First-principles data

wurtzite AlN (P63mc), Li on Al's site next to Ti on Al's site, charge -2, spin 1/2, about Cs symmetry, nucleus: N with 2 Al at 1.82 Å, 1 Ti at 1.86 Å and 1 Li at 2.08 Å, 1.86 Å from the atom with the most spin | PBEsol on HSE06 geometries | ¹⁴N Fermi contact hyperfine constant: -3.45 MHz | axial part b of the ¹⁴N hyperfine interaction (A∥ = a_iso + 2b): -0.55 MHz | ¹⁴N nuclear quadrupole coupling constant: -0.86 MHz | Voronoi spin population of the atom: -0.016 electrons